Computed values

* 6H-cadmium diiodide [P3̄m1, no. 164], free-standing 2D crystal, number of layers: 1: revPBE+D3(BJ) ionization potential 6.28 eV
* carbon [Fd3̄m, no. 227], (111) slab, 10.3 Å layer with hydrogen surface passivation: PBEsol ionization potential 3.61 eV
* GeAsSe, free-standing 2D crystal: PBE ionization potential 5.53 eV
* orthorhombic lithium gallium disulfide, (010) slab, 7.9-Å-thick slab: PBEsol ionization potential 6.38 eV
* intermetallic GaAl₂ [C2/m, no. 12], (001) slab, 18.8-Å-thick slab: PBE workfunction 4.08 eV
* Ge₂BiSbTe₅ [Cm, no. 8]: PET-OMat-S (machine-learned potential) maximum phonon frequency at Γ (simulation cell) 166.1 cm-1
* GeSi₅ [C2/m, no. 12], substitutional Ga impurity at the Ge site, site fraction 1/6: PET-MAD-S 1.6 (machine-learned potential) substitutional energy 0.23 eV
* W₄SeTe₇ [P3m1, no. 156], neutral missing Te atom (site 6 of 7), cell size N_atoms = 36: rVV10 calculated widest DOS gap near the Fermi level E_F 0.373 eV, calculated energy separation between the highest filled and lowest empty states 0.373 eV
* intermetallic Ni₃Sn₄ [C2/m, no. 12]: PBEsol smallest interatomic separation 2.518 Å
* GeSi₃O₈ [Cmmm, no. 65], substitutional B impurity at the Si site (site 1 of 2), site fraction 1/12: PBEsol cell length a 6.018 Å, b-axis lattice constant 6.079 Å, c 5.446 Å, ⟨d_NN⟩ (dopant site, 6-fold coordination) 1.934 Å, volumetric strain based on volume per atom 0.756 %
* GeSi₃ [P2/m, no. 10], (100) slab, 19.2 Å layer with hydrogen surface passivation: GLLB-SC calculated smallest valence-to-conduction band gap at the same k-point 1.371 eV
* beta-gallium monosulfide: SevenNet-l3i5+D3(BJ) (machine-learned potential) formation energy -0.73 eV atom⁻¹; vs measured: formation enthalpy = -50 kcal/mol (298 K)